Calculated properties

LaCl3(10-10) facet, reaction La* + PF3(g) → La(PF3)* at a top La atom (originally bonded to 8 Cl), 1.96 nm² slab cell | RPBE//r²SCAN+rVV10 (remark: not checked against measurements) | reaction energy of ligand uptake: 0.08 eV